Computed values

Within PBE+D3(BJ), TaSnSe₄ in No. 10 is found to have a DOS at EF of 0.490 states/eV per atom.
Within LDA (VWN), fluorite-type CoSi₂(111) surface in No. 225 (15.5 Å film) is found to have a DOS at EF of 0.486 states/eV per atom.
An isolated sheet of 1T-PtSe₂ (3 layers) was studied in LDA (VWN), where its DOS at EF equals 0.178 states/eV per atom.
Within PW91, NiSi(010) surface in No. 59 (8.2 Å film) is found to have a DOS at EF of 0.269 states/eV per atom.
Within PBE, the (0001) surface of Mn3Pt in P63/mmc (7.9 Å film) (remark: doubtful) is found to have a DOS at EF of 0.535 states/eV per atom.
Ti₃Ag in No. 221 was studied in r²SCAN, where its DOS at EF equals 2.126 states/eV per atom and its ⟨vF⟩ equals 1.421 10⁵ m/s.
Within PBE, LuZrAu₄(100) surface in No. 12 (4.4 Å film) is found to have a DOS at EF of 0.834 states/eV per atom.
Within PBEsol, TiCrSe₂(11-20) surface in No. 164 (5.4 Å film) is found to have a DOS at EF of 0.384 states/eV per atom, a DOS spin polarization near EF of 58.06 % and a maximum site-projected spin moment of 3.340 μB.
Ni2O3 in R-3c was studied in PBE, where its DOS at EF equals 0.668 states/eV per atom, its DOS spin polarization near EF equals -12.04 % and its maximum site-projected spin moment equals 0.403 μB.
An isolated sheet of MnFeP₂Te₆ in No. 146 (1 layer) was studied in r²SCAN+rVV10 (remark: doubtful), where its DOS at EF equals 0.395 states/eV per atom, its DOS spin polarization near EF equals -51.06 % and its maximum site-projected spin moment equals 3.691 μB.
Within LDA, TiGe(0001) surface in No. 194 (12.7 Å film) is found to have a DOS at EF of 0.451 states/eV per atom.
Within r²SCAN, CoPdSi₂(001) surface in No. 4 (4.6 Å film) is found to have a DOS at EF of 0.346 states/eV per atom.
Within PBEsol, TaNbSe₈ in No. 89 is found to have a DOS at EF of 0.257 states/eV per atom.
Si₂CGe(11-20) surface in No. 160 (10.1 Å film) was studied in BLYP (remark: doubtful: the cells may differ in a second way, such as a distortion that only some of them made, so their differences needn't come from the stated change), where its DOS at EF equals 0.267 states/eV per atom.
An isolated sheet of HfSeTe in No. 156 (5 layers) was studied in rev-vdW-DF2, where its DOS at EF equals 0.239 states/eV per atom.
Within r²SCAN+D3(BJ)-ATM, a sheet of SnCuO2 in P4mm (4 layers) is found to have a DOS at EF of 0.211 states/eV per atom.